Relaxed structures from a DFT study of atomic H adsorbed on Al/Rh-terminated RhAl(110) precovered with 2.0 Al(CH3) per nm²

They can include metastable forms and reference structures, such as a clean host or a free molecule. Learned potentials proposed many of the starting structures, and made any amorphous part.

A slab (Al34C2H7Rh32), relaxed in rev-vdW-DF2 with the first 32 atoms held:
75
Lattice="10.3569 0 0 -3.4523 9.7646 0 0 0 25" pbc="T T F"
Rh 0.863 1.221 6
Al 3.452 1.221 6
Rh 6.042 1.221 6
Al 8.631 1.221 6
Al 0 3.662 6
Rh 2.589 3.662 6
Al 5.178 3.662 6
Rh 7.768 3.662 6
Rh -0.863 6.103 6
Al 1.726 6.103 6
Rh 4.315 6.103 6
Al 6.905 6.103 6
Al -1.726 8.544 6
Rh 0.863 8.544 6
Al 3.452 8.544 6
Rh 6.042 8.544 6
Al 0 0 8.114
Rh 2.589 0 8.114
Al 5.178 0 8.114
Rh 7.768 0 8.114
Rh -0.863 2.441 8.114
Al 1.726 2.441 8.114
Rh 4.315 2.441 8.114
Al 6.905 2.441 8.114
Al -1.726 4.882 8.114
Rh 0.863 4.882 8.114
Al 3.452 4.882 8.114
Rh 6.042 4.882 8.114
Rh -2.589 7.324 8.114
Al 0 7.324 8.114
Rh 2.589 7.324 8.114
Al 5.179 7.324 8.114
Rh 0.865 1.222 10.195
Rh 6.028 1.23 10.189
Al 8.639 1.214 10.237
Rh 2.608 3.649 10.189
Rh 7.743 3.68 10.215
Rh -0.883 6.114 10.186
Al 1.715 6.105 10.241
Rh 4.345 6.083 10.217
Rh 0.859 8.547 10.186
Rh 6.052 8.534 10.192
Al 3.447 8.553 10.25
Al 3.44 1.204 10.251
Al 0.008 3.658 10.251
Al 5.173 3.663 10.252
Al 6.904 6.103 10.256
Al -1.71 8.56 10.252
Rh 0.861 4.881 12.243
Rh 2.564 7.344 12.248
Rh 2.602 0 12.28
Rh 7.807 0.033 12.283
Al 6.909 2.433 12.338
Rh 9.502 2.38 12.293
Rh 4.334 2.469 12.312
Rh 7.751 7.285 12.31
Al -1.663 4.835 12.386
Al 3.39 4.922 12.385
Al 5.119 7.372 12.393
Al -3.407 9.719 12.448
Al 5.188 0.016 12.473
Al 1.738 2.45 12.489
Rh 6.042 4.883 12.478
Al -0.018 7.317 12.476
H 8.305 1.448 13.366
Al 5.057 3.533 14.339
Al 7.01 6.24 14.341
C 4.95 3.42 16.289
C 7.11 6.357 16.291
H 4.33 2.559 16.584
H 7.726 7.219 16.587
H 5.946 3.295 16.741
H 4.5 4.329 16.719
H 7.561 5.45 16.725
H 6.112 6.479 16.74

A slab (Al34C2H7Rh32), relaxed in rev-vdW-DF2 with the first 32 atoms held:
75
Lattice="10.3569 0 0 -3.4523 9.7646 0 0 0 25" pbc="T T F"
Rh 0.863 1.221 6
Al 3.452 1.221 6
Rh 6.042 1.221 6
Al 8.631 1.221 6
Al 0 3.662 6
Rh 2.589 3.662 6
Al 5.178 3.662 6
Rh 7.768 3.662 6
Rh -0.863 6.103 6
Al 1.726 6.103 6
Rh 4.315 6.103 6
Al 6.905 6.103 6
Al -1.726 8.544 6
Rh 0.863 8.544 6
Al 3.452 8.544 6
Rh 6.042 8.544 6
Al 0 0 8.114
Rh 2.589 0 8.114
Al 5.178 0 8.114
Rh 7.768 0 8.114
Rh -0.863 2.441 8.114
Al 1.726 2.441 8.114
Rh 4.315 2.441 8.114
Al 6.905 2.441 8.114
Al -1.726 4.882 8.114
Rh 0.863 4.882 8.114
Al 3.452 4.882 8.114
Rh 6.042 4.882 8.114
Rh -2.589 7.324 8.114
Al 0 7.324 8.114
Rh 2.589 7.324 8.114
Al 5.179 7.324 8.114
Rh 0.885 1.206 10.184
Rh 6.011 1.245 10.217
Al 8.643 1.223 10.244
Rh 2.616 3.64 10.215
Al -0.014 3.66 10.244
Rh 7.744 3.677 10.187
Rh -0.873 6.108 10.192
Al 1.711 6.095 10.243
Rh 4.322 6.098 10.184
Rh 0.872 8.539 10.196
Rh 6.048 8.541 10.189
Al 3.469 8.55 10.243
Al 3.454 1.216 10.258
Al 5.176 3.665 10.254
Al 6.914 6.122 10.252
Al -1.733 8.527 10.255
Rh 9.49 2.443 12.244
Rh 0.824 4.889 12.248
Rh 4.346 9.763 12.246
Rh 2.614 0.028 12.309
Rh 6.008 4.864 12.298
Rh 2.57 7.34 12.292
Rh 7.759 7.329 12.285
Al 6.964 2.415 12.393
Al 1.656 2.471 12.388
Al 3.394 4.938 12.366
Al 1.775 9.735 12.385
Al 0.023 0.022 12.483
Rh 4.304 2.452 12.483
Al 8.601 4.869 12.483
Al -0.008 7.345 12.479
Al 5.164 7.302 12.457
H 3.12 6.987 13.786
Al 3.337 1.087 14.341
Al 5.281 3.822 14.333
C 3.247 0.964 16.291
C 5.375 3.946 16.283
H 2.582 0.139 16.589
H 6.037 4.773 16.58
H 4.243 0.771 16.723
H 2.864 1.893 16.741
H 5.764 3.017 16.73
H 4.38 4.133 16.718

A slab (Al34C2H7Rh32), relaxed in rev-vdW-DF2 with the first 32 atoms held:
75
Lattice="10.3569 0 0 -3.4523 9.7646 0 0 0 25" pbc="T T F"
Rh 0.863 1.221 6
Al 3.452 1.221 6
Rh 6.042 1.221 6
Al 8.631 1.221 6
Al 0 3.662 6
Rh 2.589 3.662 6
Al 5.178 3.662 6
Rh 7.768 3.662 6
Rh -0.863 6.103 6
Al 1.726 6.103 6
Rh 4.315 6.103 6
Al 6.905 6.103 6
Al -1.726 8.544 6
Rh 0.863 8.544 6
Al 3.452 8.544 6
Rh 6.042 8.544 6
Al 0 0 8.114
Rh 2.589 0 8.114
Al 5.178 0 8.114
Rh 7.768 0 8.114
Rh -0.863 2.441 8.114
Al 1.726 2.441 8.114
Rh 4.315 2.441 8.114
Al 6.905 2.441 8.114
Al -1.726 4.882 8.114
Rh 0.863 4.882 8.114
Al 3.452 4.882 8.114
Rh 6.042 4.882 8.114
Rh -2.589 7.324 8.114
Al 0 7.324 8.114
Rh 2.589 7.324 8.114
Al 5.179 7.324 8.114
Rh 0.87 1.223 10.194
Al 3.463 1.235 10.246
Rh 6.047 1.214 10.199
Al 0.014 3.668 10.244
Rh 2.592 3.661 10.186
Rh 7.774 3.663 10.196
Rh -0.883 6.11 10.208
Al 1.734 6.1 10.249
Rh 4.324 6.101 10.187
Al 6.901 6.093 10.239
Al 3.435 8.536 10.242
Rh 6.042 8.527 10.208
Rh 0.851 8.555 10.192
Al 8.626 1.223 10.252
Al 5.173 3.667 10.258
Al -1.724 8.539 10.255
Al 0.001 0.001 12.309
Rh 7.765 0.03 12.324
Rh 4.29 2.441 12.267
Rh 9.475 2.422 12.316
Rh 0.879 4.851 12.259
Rh 6.084 4.949 12.293
Rh 2.605 7.332 12.255
Rh -0.865 9.734 12.318
Al 6.846 2.49 12.375
Al 3.464 4.89 12.434
Rh -2.569 7.309 12.398
Al 0.065 7.28 12.377
Al 5.133 7.377 12.449
Al 1.706 2.411 12.509
Al -1.677 4.842 12.459
Al 1.726 9.761 12.511
H 6.659 6.331 13.412
Al 8.628 1.23 14.281
Al -1.657 8.614 14.302
C 8.664 1.215 16.237
C -1.753 8.574 16.255
H 8.312 0.254 16.642
H 9.682 1.401 16.615
H 8.013 2.01 16.636
H -2.783 8.38 16.593
H -1.116 7.768 16.653
H -1.415 9.523 16.696

A slab (Al34C2H7Rh32), relaxed in rev-vdW-DF2 with the first 32 atoms held:
75
Lattice="10.3569 0 0 -3.4523 9.7646 0 0 0 25" pbc="T T F"
Rh 0.863 1.221 6
Al 3.452 1.221 6
Rh 6.042 1.221 6
Al 8.631 1.221 6
Al 0 3.662 6
Rh 2.589 3.662 6
Al 5.178 3.662 6
Rh 7.768 3.662 6
Rh -0.863 6.103 6
Al 1.726 6.103 6
Rh 4.315 6.103 6
Al 6.905 6.103 6
Al -1.726 8.544 6
Rh 0.863 8.544 6
Al 3.452 8.544 6
Rh 6.042 8.544 6
Al 0 0 8.114
Rh 2.589 0 8.114
Al 5.178 0 8.114
Rh 7.768 0 8.114
Rh -0.863 2.441 8.114
Al 1.726 2.441 8.114
Rh 4.315 2.441 8.114
Al 6.905 2.441 8.114
Al -1.726 4.882 8.114
Rh 0.863 4.882 8.114
Al 3.452 4.882 8.114
Rh 6.042 4.882 8.114
Rh -2.589 7.324 8.114
Al 0 7.324 8.114
Rh 2.589 7.324 8.114
Al 5.179 7.324 8.114
Rh 0.872 1.209 10.191
Rh 6.045 1.229 10.196
Al 8.638 1.231 10.242
Rh 2.603 3.658 10.191
Rh 7.761 3.662 10.189
Rh -0.866 6.109 10.189
Al 1.719 6.093 10.242
Rh 4.309 6.102 10.195
Al 6.913 6.097 10.248
Rh 0.856 8.538 10.196
Rh 6.04 8.551 10.195
Al 3.448 1.224 10.252
Al -0.002 3.663 10.254
Al 5.189 3.677 10.264
Al -1.737 8.529 10.264
Al 3.452 8.545 10.252
Rh 2.586 0.029 12.323
Al 5.174 0.003 12.307
Rh 4.287 2.435 12.323
Rh 9.47 2.42 12.257
Rh 0.875 4.912 12.257
Rh 6.095 4.892 12.306
Rh 2.609 7.331 12.321
Al 5.189 7.316 12.33
Rh 7.776 7.27 12.307
Rh 4.315 9.743 12.321
Al 1.666 2.483 12.368
Al -1.681 4.851 12.418
Al 6.884 2.423 12.516
Al 3.467 4.886 12.504
Al 0.01 7.349 12.516
Al 6.907 9.75 12.504
H 6.552 6.352 13.37
Al 3.447 1.224 14.287
Al 3.442 8.552 14.277
C 3.473 1.205 16.243
C 3.406 8.578 16.233
H 3.365 0.182 16.635
H 4.41 1.632 16.634
H 2.64 1.807 16.641
H 4.248 7.99 16.633
H 2.475 8.138 16.622
H 3.499 9.603 16.622

A slab (Al34C2H7Rh32), relaxed in rev-vdW-DF2 with the first 32 atoms held:
75
Lattice="10.3569 0 0 -3.4523 9.7646 0 0 0 25" pbc="T T F"
Rh 0.863 1.221 6
Al 3.452 1.221 6
Rh 6.042 1.221 6
Al 8.631 1.221 6
Al 0 3.662 6
Rh 2.589 3.662 6
Al 5.178 3.662 6
Rh 7.768 3.662 6
Rh -0.863 6.103 6
Al 1.726 6.103 6
Rh 4.315 6.103 6
Al 6.905 6.103 6
Al -1.726 8.544 6
Rh 0.863 8.544 6
Al 3.452 8.544 6
Rh 6.042 8.544 6
Al 0 0 8.114
Rh 2.589 0 8.114
Al 5.178 0 8.114
Rh 7.768 0 8.114
Rh -0.863 2.441 8.114
Al 1.726 2.441 8.114
Rh 4.315 2.441 8.114
Al 6.905 2.441 8.114
Al -1.726 4.882 8.114
Rh 0.863 4.882 8.114
Al 3.452 4.882 8.114
Rh 6.042 4.882 8.114
Rh -2.589 7.324 8.114
Al 0 7.324 8.114
Rh 2.589 7.324 8.114
Al 5.179 7.324 8.114
Rh 0.846 1.242 10.212
Al 3.46 1.233 10.244
Rh 6.045 1.211 10.193
Rh 7.803 3.64 10.216
Al 0.013 3.68 10.248
Rh 2.586 3.662 10.182
Rh -0.872 6.104 10.193
Rh 4.318 6.103 10.184
Al 6.897 6.09 10.244
Al 3.442 8.531 10.241
Rh 6.035 8.535 10.192
Rh 0.854 8.556 10.196
Al 8.621 1.214 10.251
Al 5.175 3.666 10.252
Al 1.736 6.105 10.255
Al -1.723 8.543 10.253
Rh 7.771 0.033 12.319
Rh 4.286 2.437 12.26
Rh 0.873 4.869 12.256
Rh 6.043 4.913 12.258
Rh -2.563 7.333 12.32
Rh 2.626 7.347 12.261
Rh -0.872 9.747 12.323
Al 6.898 9.746 12.299
Rh -0.862 2.479 12.429
Al 6.825 2.479 12.366
Al 3.461 4.895 12.429
Al 0.066 7.296 12.368
Al 5.173 0.006 12.518
Al 1.74 2.417 12.458
Al 8.616 4.915 12.467
Al 5.202 7.352 12.52
H -0.495 2.715 14.013
Al 8.546 1.14 14.307
Al -1.723 8.539 14.279
C -1.749 8.542 16.236
C 8.592 1.118 16.26
H 9.631 1.051 16.621
H -1.08 7.757 16.626
H -2.761 8.333 16.617
H -1.413 9.507 16.645
H 8.027 0.27 16.674
H 8.163 2.048 16.665
